Computed values

With SevenNet-0 (machine-learned potential), we obtain for PbHfSe3 [Pm-3m, No. 221] a K_0 of 75 GPa.

Calculations on Pd4NiCuSn2 [Pmmm, No. 47] with MACE-MPA-0 (machine-learned potential) yield a K_0 of 134 GPa.